r2SCAN+rVV10 run on Ba2CaLaSb3 (Cc) finished: E_f = -1.35 eV atom⁻¹
rev-vdW-DF2 run on zinc imide (ZnNH) (Pca2_1) finished: mass per unit volume = 4.06 g/cm^3
r2SCAN+rVV10 run on Na3LuF6 (Pm) finished: E_f = -3.51 eV atom⁻¹
r²SCAN run on K3WO3(PO4) (C2/m) finished: cell volume per atom = 15.5 A^3/atom
r2SCAN+rVV10 run on LiCrSnSe4 (P2/m) finished: E_f = -0.82 eV atom⁻¹
r²SCAN run on LiMgAgSn (F-43m) finished: E_f = -0.25 eV atom⁻¹
r2SCAN+rVV10 run on BaTi2Nb2O6 (P4/mmm) finished: mass per unit volume = 6.24 g/cm^3, energy above the convex hull of competing phases = 17 meV/atom, crystal binding energy relative to isolated atoms = 6.82 eV atom⁻¹, density of states at the Fermi level = 0.16 per eV per atom
r²SCAN run on Li2Sr5O5 (R3m) finished: theoretical VBM–CBM gap = 0.00 eV